Computed values

Si(100)-(2×1):F with one F per dimer atom, etch step F2(g) → F (on a further Si and a further Si) + F (on a further Si), with the surface's Si-Si parted (the first reaction of F2 near the Si-O back bond of (*O)2(*SiF)SiF; O inserted in two of its back bonds), 1.18 nm² surface cell; rev-vdW-DF2//r2SCAN+rVV10 (remark: r2SCAN+rVV10 missed its lab check on barriers; another bond may react more easily; the saddle may be that of another motion); activation energy from the adsorbed state: 0.05 eV; ΔETS vs. isolated reactants: -0.09 eV; activation energy of the reverse reaction: 5.58 eV; overall Ea (max. rise from any state to a later state): 0.05 eV
methylated a-SiO2 (SiOCH model) with 2.8 Si-CH3 and 1.4 OH per nm², reaction HCOOH → O2CH* + H* (by O-H scission, opening one of the surface's Si-O bonds), 1.45 nm² supercell; HSE06-D3(BJ)//r2SCAN+rVV10 (remark: r2SCAN+rVV10 missed its lab check on barriers; one patch of a glass that a learned potential made; the slab may have a lower form); activation barrier from the adsorbed state: 1.74 eV; saddle-point energy relative to the isolated reactants: 0.97 eV
am-Al2O3 with 7.2 F per nm² of surface, ligand transfer F* + SiCl3(CH3) → Cl* + SiFCl2(CH3), which hands Cl to a top Al atom (originally bonded to 2 O and 2 F), 1.11 nm² surface cell; HSE06-D3(BJ)//r2SCAN+rVV10 (remark: r2SCAN+rVV10 missed its lab check on barriers; one patch of a glass that a learned potential made; the barrier may be largely the molecule's release from another site; the surface is metastable, as it has a lower form); activation energy from the adsorbed state: 0.75 eV; ΔETS (relative to the separated reactants): -0.07 eV; reverse reaction barrier with the products still adsorbed: 0.78 eV; overall barrier height with desorption, max(Ej − Ei) for state j after state i: 0.75 eV
otherwise H-covered Ge(110), reaction PH3(g) → PH2* + H* (dissociative adsorption) at two bonded surface atoms (bare Ge and bare Ge), 1.36 nm² cell; rev-vdW-DF2//r2SCAN+rVV10 (remark: r2SCAN+rVV10 missed its lab check on barriers); activation energy from the adsorbed state: 0.88 eV; energy of the transition state above the separated reactants: 0.20 eV; reverse reaction barrier: 1.43 eV
W (110), bare, reaction PhNMe2 → C8H10N* + H* (by C-H scission; PhNMe2 = N,N-dimethylaniline), 1.13 nm² supercell; RPBE//r2SCAN+rVV10 (remark: r2SCAN+rVV10 missed its lab check on barriers); activation barrier from the adsorbed state: 0.91 eV; saddle-point energy relative to the isolated reactants: -0.09 eV
β-Si3N4(10-10) with 4.5 NH2 and 4.5 NH per nm², reaction NH2* + HCOOH → O2CH* + NH3 (surface group's replacement), 1.32 nm² cell; RPBE//r2SCAN+rVV10 (remark: not checked against measurements; a barrierless path may exist); activation energy from the adsorbed state: 1.15 eV; energy of the transition state above the separated reactants: 0.87 eV; reverse activation barrier measured from the adsorbed final state: 1.20 eV
Si0.5Ge0.5(100)(2×1) with two Cl per dimer (one on each atom), etch step (*Ge)2(*GeCl)SiCl + HCl(g) → (*Ge)2SiCl2 + *GeHCl (HCl breaking the Si-Ge dimer bond), central Si with r(Si–Cl) = 2.04 Å and r(Si–Ge) = 2.38, 2.39, 2.46 Å before reaction, scissile bond 2.46 Å, A_cell = 1.22 nm²; RPBE//r2SCAN+rVV10 (remark: r2SCAN+rVV10 missed its lab check on barriers; one random arrangement of the alloy); activation energy from the adsorbed state: 2.20 eV; ΔETS vs. isolated reactants: 2.24 eV; activation energy of the reverse reaction: 1.44 eV; overall Ea (max. rise from any state to a later state): 2.24 eV
bare Ru(0001), reaction TiCl4 → TiCl3* + Cl*, 1.01 nm² cell; r2SCAN+rVV10 (remark: this method missed its lab check on barriers; a higher saddle may lie on the way; other bonds change too); activation barrier from the adsorbed state: 0.20 eV; saddle-point energy relative to the isolated reactants: -3.33 eV
otherwise H-covered 4H-SiC(000-1) with bilayer steps, reaction SiHCl(g) → SiHCl* (addition to dangling bonds; the Si atom bridges the two sites) at an atom of a step's edge and a top atom bonded to it (bare Si and bare C), 2.62 nm² cell; r2SCAN+rVV10 (remark: this method missed its lab check on barriers; no saddle was found); energy barrier measured from the start of the path: 0.00 eV
hydroxylated monoclinic HfO2(-111), with 2.3 terminal OH and 2.3 bridging OH per nm², reaction O-H* + SiMe3(NC4H8) → O-SiMe3* + pyrrolidine (first ligand exchange), 1.31 nm² cell; ωB97M-V//r2SCAN+rVV10 (remark: r2SCAN+rVV10 missed its lab check on barriers; a lower path may exist; the barrier may be largely the molecule's release from another site); activation energy from the adsorbed state: 1.26 eV; energy of the transition state above the separated reactants: -0.24 eV; reverse activation barrier measured from the adsorbed final state: 1.46 eV; overall kinetic barrier for reaction and desorption (largest cumulative climb between any state and a later one): 1.26 eV
amorphous InGaZnO4 with 6.9 OH/nm², reaction O-GaMe2* + H2O → O-GaMe(OH)* + CH4 (co-reactant's ligand exchange; following O-H* + GaMe3 → O-GaMe2* + CH4; the grafted Ga is bonded to two O of the surface), 1.16 nm² surface cell; HSE06-D3(BJ)//r2SCAN+rVV10 (remark: r2SCAN+rVV10 missed its lab check on barriers; a lower path may exist; one patch of a glass that a learned potential made; other bonds change too; the barrier may be largely the molecule's release from another site); activation energy from the adsorbed state: 1.48 eV; energy of the transition state above the separated reactants: 0.57 eV; reverse activation barrier measured from the adsorbed final state: 1.53 eV
Cu (111), bare, reaction thiophene → C4H3S* + H* (by C-H scission), 0.88 nm² supercell; r2SCAN+rVV10 (remark: this method missed its lab check on barriers); activation barrier from the adsorbed state: 1.25 eV; saddle-point energy relative to the isolated reactants: 0.41 eV